Crystal & Symmetry & Case & Method & Remark & Result \\
\hline
HfAl & Cmcm, no. 63 & Hf excess of 0.2 at.% & r2SCAN + dilute-defect thermodynamics & this method missed its lab check on diffusion in compounds; a lower path may exist & effective activation energy at 300 °C of diffusion by the Al antisite-vacancy pair, formation plus migration (along c) 7.94 eV; effective activation energy at 300 °C of diffusion by the divacancy, formation plus migration (along c) 5.65 eV \\
Re$_{2}$Al & I4/mmm, no. 139 & Re excess of 0.2 at.% & PBEsol + dilute-defect thermodynamics & the same calculation in r2SCAN missed its lab check on diffusion in compounds; a lower path may exist & effective activation energy at 300 °C of diffusion by the Al antisite-vacancy pair, formation plus migration (along c) 9.35 eV; effective activation energy at 300 °C of diffusion by the divacancy, formation plus migration (along c) 9.64 eV; effective activation energy at 300 °C of diffusion by the Al interstitial, formation plus migration (along c) 9.51 eV; effective activation energy at 300 °C of diffusion by the Re interstitial, formation plus migration (along c) 8.50 eV \\
Cu$_{3}$Al & Pmmn, no. 59 & off-stoichiometric with 0.2 at% extra Cu, axes chosen so that a < b & r2SCAN + dilute-defect thermodynamics & this method missed its lab check on diffusion in compounds; a lower path may exist & effective activation energy at 300 °C of diffusion by the Al antisite-vacancy pair, formation plus migration (along b) 2.62 eV; effective activation energy at 300 °C of diffusion by the divacancy, formation plus migration (along b) 3.18 eV \\
vanadium trialuminide & I4/mmm, no. 139 & TiAl3-type (D0_22), 0.2 at.% V-rich & PBEsol + dilute-defect thermodynamics & the same calculation in r2SCAN missed its lab check on diffusion in compounds; uses lower magnetic states in which it wasn't relaxed & effective activation energy at 300 °C of diffusion by the Al antisite-vacancy pair, formation plus migration (along c) 9.84 eV \\
Pt$_{2}$Al$_{3}$ & P-3m1, no. 164 & Pt excess of 0.2 at.% & PBEsol + dilute-defect thermodynamics & the same calculation in r2SCAN missed its lab check on diffusion in compounds; a lower path may exist & effective activation energy at 300 °C of diffusion by the Al antisite-vacancy pair, formation plus migration (in the basal plane) 8.53 eV; effective activation energy at 300 °C of diffusion by the divacancy, formation plus migration (in the basal plane) 4.82 eV \\
Ni5Al3 & Cmmm & 0.2 at.% excess Al, with the a axis shorter than b & PBEsol + dilute-defect thermodynamics & the same calculation in r2SCAN missed its lab check on diffusion in compounds; a lower path may exist & effective activation energy at 300 °C of diffusion by the Al antisite-vacancy pair, formation plus migration (along b) 3.04 eV; effective activation energy at 300 °C of diffusion by the divacancy, formation plus migration (along b) 4.01 eV; effective activation energy at 300 °C of diffusion by the Al interstitial, formation plus migration (along b) 5.19 eV \\
Ru2Al3 & I4/mmm & 0.2 at.% excess Ru & r2SCAN + dilute-defect thermodynamics & this method missed its lab check on diffusion in compounds; uses lower magnetic states in which it wasn't relaxed & effective activation energy at 300 °C of diffusion by the Al antisite-vacancy pair, formation plus migration (along c) 9.84 eV \\
CuAl & C2/m, no. 12 & Cu excess of 0.2 at.%, monoclinic cell setting with β = 125° & r2SCAN + dilute-defect thermodynamics & this method missed its lab check on diffusion in compounds; a lower path may exist & effective activation energy at 300 °C of diffusion by the Al antisite-vacancy pair, formation plus migration (along c) 2.98 eV; effective activation energy at 300 °C of diffusion by the Cu antisite-vacancy pair, formation plus migration (along c) 2.27 eV \\
Pd$_{2}$Al$_{3}$ & P-3m1, no. 164 & Pd excess of 0.2 at.% & r2SCAN + dilute-defect thermodynamics & this method missed its lab check on diffusion in compounds; a lower path may exist & effective activation energy at 300 °C of diffusion by the Al antisite-vacancy pair, formation plus migration (in the basal plane) 5.03 eV; effective activation energy at 300 °C of diffusion by the Pd antisite-vacancy pair, formation plus migration (in the basal plane) 4.00 eV; effective activation energy at 300 °C of diffusion by the divacancy, formation plus migration (in the basal plane) 4.30 eV \\
Al3Zr & I4/mmm & 0.2 at.% excess Al, D023 structure & RPBE + dilute-defect thermodynamics & the same calculation in r2SCAN missed its lab check on diffusion in compounds; a lower path may exist & effective activation energy at 300 °C of diffusion by the Al antisite-vacancy pair, formation plus migration (along c) 4.54 eV; effective activation energy at 300 °C of diffusion by the divacancy, formation plus migration (along c) 4.49 eV; effective activation energy at 300 °C of diffusion by the Al interstitial, formation plus migration (along c) 2.99 eV; effective activation energy at 300 °C of diffusion by the Zr interstitial, formation plus migration (along c) 8.92 eV \\